CH₂NH* on N/Ti-terminated TiN(100) by detailed balance with unit sticking on r²SCAN+rVV10//rev-vdW-DF2 (remark: the same calculation in rev-vdW-DF2 missed its lab check on binding energies) -> log10 of the desorption rate constant in s⁻¹ (200 °C) 5.0, log10 of the desorption rate constant in s⁻¹ (300 °C) 6.9, log10 of the desorption rate constant in s⁻¹ (400 °C) 8.2